Computed values

Within DFT (PBEsol), WCo2 [Fd-3m] (spins ferromagnetic) is found to have an enthalpy of formation of 0.0 eV atom⁻¹.
Within rev-vdW-DF2, rhombohedral In2S2Te [R3m, rhombohedral] is found to have an enthalpy of formation of -0.5 eV atom⁻¹.
Within DFT-LDA, rhombohedral Sr2OsBiO6 [R-3, rhombohedral] is found to have an enthalpy of formation of -2.3 eV atom⁻¹.
Within hybrid DFT (HSE06), InAg6Al [P4/mmm] (remark: doubtful: it includes the strain energy of another functional's geometry) is found to have an enthalpy of formation of 0.0 eV atom⁻¹.
Within MACE-MPA-0 (machine-learned potential), CoFePtNi [P4mm] is found to have an enthalpy of formation of 0.0 eV atom⁻¹.
Within DFT (r2SCAN), YGaPbSi [P4/mmm] is found to have an enthalpy of formation of -0.3 eV atom⁻¹.
In experiments on SnSe2 (P-3m1), the formation enthalpy is -124.7 kJ/mol (298 K). Within RPA@r2SCAN, tetragonal tin diselenide [I4/mcm, tetragonal] is found to have an enthalpy of formation of -0.2 eV atom⁻¹.
Within DFT (PBEsol), Pt2NiZn [I4/mmm] (spins ferromagnetic) is found to have an enthalpy of formation of -0.3 eV atom⁻¹.
Within PET-MAD-S 1.6 (machine-learned potential), tetragonal RuSn2 [I4/mcm, tetragonal] is found to have an enthalpy of formation of -0.1 eV atom⁻¹.
Within hybrid DFT (HSE06), Pb3Cu2Zn2P4 [P-3m1] (remark: doubtful: it includes the strain energy of another functional's geometry) is found to have an enthalpy of formation of -0.1 eV atom⁻¹.
L12 VIr3 was studied in PET-OMat-S (machine-learned potential), where its enthalpy of formation equals -0.5 eV atom⁻¹.
orthorhombic CaMg3La2Pt4 [C222, orthorhombic] was studied in SCAN (remark: doubtful: it includes the strain energy of another functional's geometry), where its enthalpy of formation equals -1.0 eV atom⁻¹.
Within DFT (PBEsol), orthorhombic NbPt [Pnma, orthorhombic] is found to have an enthalpy of formation of -0.6 eV atom⁻¹.
Within DFT (r2SCAN), Pb2HfNbO6 [P4/mmm] is found to have an enthalpy of formation of -2.4 eV atom⁻¹.
monoclinic La2TaNbN4O2 [Pm, monoclinic] was studied in hybrid DFT (HSE06), where its enthalpy of formation equals -2.0 eV atom⁻¹.
Within DFT (r2SCAN), orthorhombic CoPt2AgAl4 [Pmmm, orthorhombic] is found to have an enthalpy of formation of -0.6 eV atom⁻¹.